Simulation summary

compound, symmetry, case, functional, remark, result, observed
CaHgBr2, R-3m, "(11-20) surface, 14.5 Å film", MS-PBEl, -, ionization potential 4.65 eV, -
HgPbBaO₂Br₂ (010), Cm, 10.3 Å thick layer, HISS+SOC, -, electron affinity 2.14 eV, -
ordered Sn₀.₂₅Si₀.₂₅Ge₀.₅C, I2₁2₁2₁, -, DFT (r2SCAN), -, energy of mixing from SiGeC2 and SnGeC2 in the P-4m2 structure 6.847 meV/atom, -
Ti₅Sb₃, I4/mcm, -, PET-OMat-S (machine-learned potential), -, lowest optical phonon at the zone centre (negative if imaginary) 61.32 cm⁻¹, -
Ga₃Zn₈Sr₃, C2/m, "neutral B at an interstitial site (Bᵢ), supercell of 28 atoms", DFT-PBEsol, -, density of states within about 0.4 eV of the Fermi level 0.413 states/eV per atom, -
TaSr₇O₈, Fmm2, two dopants in close proximity, OFR2, doubtful: it includes the strain energy of another functional's geometry, interaction energy of the pair (negative for attraction) -1.089 eV, -
Hf₄N₅, I4/m, "neutral Hf vacancy (VHf), nitrogen-rich, 36 atoms/cell", DFT (r2SCAN), doubtful, formation energy -0.26 eV, -
SnO2, P6322, -, DD-RSH-CAM, -, calculated band gap 6.39 eV, "SnO2 (rutile, P42/mnm): band gap 3.5 eV"
Zn₂MgTe₃ (100), I4̄m2, 8.7 Å thick layer, hybrid DFT (HSE06), -, ionization potential 5.94 eV, -
Ti2MnFe, Fm-3m, "(110) surface, 4.1 Å film", DFT-PBEsol, -, magnetic moment 0.55 μB/atom, -
MoTa, I4/mmm, "substitutional Zr impurity at the Ta site (ZrTa) (8-fold site), 1 in every 16 substituted", DFT-PBEsol, -, density of states within about 0.4 eV of the Fermi level 0.685 states/eV per atom, -
In₂Ni₄Sr, I4/mcm, "substitutional Al impurity at the In site (AlIn), 1 in every 8 substituted", DFT (r2SCAN), -, density of states within about 0.4 eV of the Fermi level 0.795 states/eV per atom, -
Ni₆Y₂B (111), Fm3̄m, 17.8 Å thick layer, r²SCAN+rVV10, -, work function 3.85 eV, -
AlCr₇VTa₃, P3m1, "neutral Cr vacancy (Vac(Cr)) (site 2 of 3), 36 atoms per supercell, pure elements as reference", PET-OMat-S (machine-learned potential), -, formation energy 2.62 eV, -
Ca2In2S5, P-3m1, "sheet, 1 layer", mTASK, -, ionization potential 6.08 eV, -
YFeCrSi2, I-4m2, -, DFT-PBEsol, without LO-TO splitting, highest zone-center phonon 425 cm-1, -
Cr₂Ti₂C₃ (110), C2/m, 11.3 Å thick layer, DFT (LDA), doubtful: it includes the strain energy of another functional's geometry, surface energy 3.40 J/m2, -
ordered Zr₀.₅Ti₀.₅VN₂, R3m, "substitutional Ni impurity at the vanadium site (Ni(V)) (site 1 of 4), 25% Ni substitution", hybrid DFT (HSE06), "doubtful: the cells may be in different spin or electronic states, so their differences needn't come from the stated change", net spin moment of the cell 6.526 μB, -
Ni₂PdPt (112̄0), R3m, 8.0 Å thick layer, EAM (force field), -, surface energy 2.15 J/m2, -
MgCd5SeTe5, Pm, -, HSE12, -, calculated widest gap near the Fermi level 1.850 eV; calculated gap between filled and empty levels 1.850 eV, -
ScSb (scandium antimonide), P6₃/mmc, "(112̄0) surface, 4.1 Å thick layer", DFT-PBEsol, -, surface energy 0.89 J/m2, -
Ni3CuAl2, P4/mmm, "(110) surface, 8.2 Å film", DFT (LDA), doubtful: it includes the strain energy of another functional's geometry, surface energy 1.95 J/m2, -
CuBC₄N₄ (copper(I) tetracyanoborate), P4̄3m, -, GW (G₀W₀@HSE06), -, calculated widest gap near the Fermi level 5.883 eV; calculated gap between filled and empty levels 5.883 eV, -
InAuPd (112̄0), R3̄m, 8.8 Å thick layer, hybrid DFT (HSE06), doubtful: it includes the strain energy of another functional's geometry, surface energy 0.75 J/m2, -